formula  theory  remark  result
Si2H6* → 2 SiH3* on Co/Si-terminated CoSi2(110)  harmonic transition-state theory on rev-vdW-DF2  this method missed its lab check on barriers; it probably has a faster way to split; no saddle was found on the path; a reactant or product has no intact minimum  common logarithm of the rate constant of the back reaction in s⁻¹ per site, at 300 °C and unit coverages -0.4
formation of SiF2I* and an adsorbed fluorine atom from SiF3I* on silicon-terminated C49-type TiSi2(021) (Miller indices for a < c < b)  harmonic transition-state theory on r2SCAN+rVV10//rev-vdW-DF2  the same calculation in rev-vdW-DF2 missed its lab check on barriers; a pose with a barely broken bond is lower; the path may rise further; only an estimate, as no saddle converged  common logarithm of the rate constant of the back reaction in s⁻¹ per site, at 300 °C and unit coverages 4.0
transfer of one hydrogen atom from adsorbed Mo(NH2)I3 to the Mo/N-terminated β-Mo2N(001) surface to leave adsorbed Mo(NH)I3  harmonic transition-state theory on optB88-vdW//rev-vdW-DF2  the same calculation in rev-vdW-DF2 missed its lab check on barriers; the program warned about an electronic state  common logarithm of the rate constant of the back reaction in s⁻¹ per site, at 300 °C and unit coverages 2.0
the reaction Al(CH3)2Cl2* → Al(CH3)Cl2* + CH3* on Al/Co-terminated CoAl(110)  harmonic transition-state theory on RPBE//rev-vdW-DF2  the barrier may be too low, as DFT didn't follow the whole path; no saddle, as the path falls straight to the products  common logarithm of the rate constant of the back reaction in s⁻¹ per site, at 300 °C and unit coverages 7.3
SiCl3I* dissociation to SiCl2I* + Cl* on Si-terminated PtSi(011) (cell axes ordered b < a < c)  harmonic transition-state theory on RPBE//rev-vdW-DF2  further bonds break past the saddle  common logarithm of the rate constant of the back reaction in s⁻¹ per site, at 300 °C and unit coverages -4.9; log10 of the reaction probability per incident gas molecule at 300 °C -11.8
the reaction Al(CH3CH(CH2)CH3)(Cp)* → Al(CH3CH(CH2)CH3)* + (Cp)* on Al-terminated θ-CuAl2(001)  harmonic transition-state theory on optB88-vdW//rev-vdW-DF2  the same calculation in rev-vdW-DF2 missed its lab check on barriers; the path may not begin at the reactant's pose; no saddle was found on the path  common logarithm of the rate constant of the back reaction in s⁻¹ per site, at 300 °C and unit coverages 10.9
the reaction Ti(CH3)2* + H* → Ti(CH3)* + CH4* on Si-terminated TiSi(210) (axes b < c < a)  harmonic transition-state theory on RPBE//rev-vdW-DF2  the saddle is only one stage's, and another may be higher; DFT didn't follow the whole path  common logarithm of the rate constant of the back reaction in s⁻¹ per site, at 300 °C and unit coverages 8.2
surface decomposition of SiHF2* to SiHF* + F* on the Si termination of NbSi2(10-12)  harmonic transition-state theory on optB88-vdW//rev-vdW-DF2  the same calculation in rev-vdW-DF2 missed its lab check on barriers; the surface itself rearranges  common logarithm of the rate constant of the back reaction in s⁻¹ per site, at 300 °C and unit coverages 8.2